Li2CuAgF4 (P-3m1), 2 + 2 superlattice by PBEsol -> D(E) averaged from about 0.4 eV below to about 0.4 eV above E_F 0.222 states/eV per atom
Pb2GeSn (#156) by rSCAN -> D(E) averaged from about 0.4 eV below to about 0.4 eV above E_F 0.234 states/eV per atom
Cu3RhN (#221) by LDA (remark: doubtful) -> D(E) averaged from about 0.4 eV below to about 0.4 eV above E_F 0.654 states/eV per atom
HfZrN2 (#187) by LDA -> D(E) averaged from about 0.4 eV below to about 0.4 eV above E_F 0.243 states/eV per atom
NbMoS4 (#8) by r²SCAN (remark: doubtful) -> D(E) averaged from about 0.4 eV below to about 0.4 eV above E_F 0.408 states/eV per atom
FeB-type TiSi (Pnma) by r²SCAN -> D(E) averaged from about 0.4 eV below to about 0.4 eV above E_F 0.372 states/eV per atom
TiCrN2 (#129), 4/4 SL by PBEsol (remark: not the ground state) -> D(E) averaged from about 0.4 eV below to about 0.4 eV above E_F 0.612 states/eV per atom, spin polarization P close to the Fermi level 29.67 %, largest atomic spin magnetic moment 1.932 μB
HfTiGe2Si2 (F222), 1 + 1 superlattice by PBE -> D(E) averaged from about 0.4 eV below to about 0.4 eV above E_F 0.356 states/eV per atom
CuPt-ordered In2AsSb by PBEsol -> D(E) averaged from about 0.4 eV below to about 0.4 eV above E_F 0.073 states/eV per atom
PtPdSe4 (#10) by PBE+D3(BJ) -> D(E) averaged from about 0.4 eV below to about 0.4 eV above E_F 0.343 states/eV per atom
Au2CuIn (#47) by PBE -> D(E) averaged from about 0.4 eV below to about 0.4 eV above E_F 0.300 states/eV per atom
Co2Pt2CuNi (#25), 1/1 SL by PBEsol (remark: doubtful: the average over energy may be far from the value at the Fermi level itself, and can even change the other way) -> D(E) averaged from about 0.4 eV below to about 0.4 eV above E_F 1.056 states/eV per atom